[HSE06 hybrid DFT] Fe6Ni8AlGa (space group Cmmm): DOS within ~0.4 eV of EF = 0.390 states/eV per atom, degree of spin polarisation around EF = -41.37 %, largest atomic spin magnetic moment = 3.222 Bohr magnetons
[optB88-vdW] NbWMo2Se8 (space group Imm2), point defect Mo_Se^{0} (site 4 of 4), supercell size: 24 atoms: DOS within ~0.4 eV of EF = 0.183 states/eV per atom
[LDA (VWN)] ScPd5S (space group P4/mmm), point defect V_Sc^{0}, supercell size: 28 atoms: DOS within ~0.4 eV of EF = 0.445 states/eV per atom
[HSE12s] AgTaS3 (space group Cmcm) (remark: doubtful: the average over energy may be far from the value at the Fermi level itself, and can even change the other way): DOS within ~0.4 eV of EF = 0.011 states/eV per atom
[BEEF-vdW] MoNi9Ga2 (space group P4/mmm), neutral Ni vacancy (site 1 of 4), 48-atom cell: DOS within ~0.4 eV of EF = 0.756 states/eV per atom
[r2SCAN meta-GGA] Sc2HfIr9 (space group P4/mmm): DOS within ~0.4 eV of EF = 0.843 states/eV per atom
[DFT (PBEsol)] CaRhGe2 (space group C2/m), Ru substituting for Rh, 1 in 8: DOS within ~0.4 eV of EF = 0.514 states/eV per atom
[r2SCAN meta-GGA] Y6ZnTe3S2 (space group C2/m), point defect Te_i^{0}, supercell size: 36 atoms (remark: doubtful: a label or description may not fit the structure that was computed): DOS within ~0.4 eV of EF = 0.427 states/eV per atom
[rVV10] Mo3VTe8 (space group Pmm2): DOS within ~0.4 eV of EF = 0.396 states/eV per atom, degree of spin polarisation around EF = -11.90 %, largest atomic spin magnetic moment = 0.697 Bohr magnetons
[DFT (PBEsol)] Ba3Nb2TiO9 (space group P-3m1), point defect V_O^{0} (next to 2 Nb), supercell size: 30 atoms: DOS within ~0.4 eV of EF = 0.335 states/eV per atom
[TM] Nb12PtSn3 (space group Pmmm), point defect V_Sn^{0} (site 1 of 2), supercell size: 32 atoms: DOS within ~0.4 eV of EF = 1.131 states/eV per atom
[r2SCAN meta-GGA] Sr2Au6Ge3 (space group P31m): DOS within ~0.4 eV of EF = 0.370 states/eV per atom
[WC] Y2AgSn (space group P4/mmm), neutral Y vacancy, 32-atom cell: DOS within ~0.4 eV of EF = 0.742 states/eV per atom
[vdW-DF2] TiMo5PtAl (space group Pmm2): DOS within ~0.4 eV of EF = 0.981 states/eV per atom
[HSE06 hybrid DFT] Ti5Al11 (space group Pmm2): DOS within ~0.4 eV of EF = 0.426 states/eV per atom
[r²SCAN+SOC] PdPt9Al6 (space group Cm), close dopant pair: DOS within ~0.4 eV of EF = 0.286 states/eV per atom